{"formula": "Sc₄RhIn", "sg": "F-43m", "xc": "r2SCAN meta-GGA", "remark": "metallic, and in good metals electrons carry most of the heat", "bulk over shear modulus": 2.17, "longitudinal sound speed [km/s]": 5.07, "transverse sound speed [km/s]": 2.71, "mean sound speed [km/s]": 3.03, "Debye temperature [K]": 323, "minimum lattice thermal conductivity [W/(m K)]": 0.75}
{"formula": "C₆H₁₅Cl₃N₃P₃", "sg": "P-1", "xc": "r²SCAN+rVV10", "electrons per atom (filled shells, C 2p)": 3.1, "band centre from the valence band top (filled shells, C 2p) [eV]": -4.89, "electrons per atom (filled shells, H 1s)": 0.7, "band centre from the valence band top (filled shells, H 1s) [eV]": -5.17, "electrons per atom (filled shells, P 3p)": 2.1, "band centre from the valence band top (filled shells, P 3p) [eV]": -3.75}
{"formula": "RbNaSn2As2", "sg": "P3m1", "xc": "r²SCAN+rVV10", "electron mass (in the ab plane) [m_e]": 0.23, "electron mass (along c) [m_e]": 0.38}
{"formula": "BaPdAsO₆", "sg": "P312", "xc": "r2SCAN meta-GGA", "mean Bader basin volume (Ba) [Å³]": 25.9, "mean Bader basin volume (Pd) [Å³]": 10.8, "mean Bader basin volume (As) [Å³]": 5.9, "mean Bader basin volume (O) [Å³]": 14.3}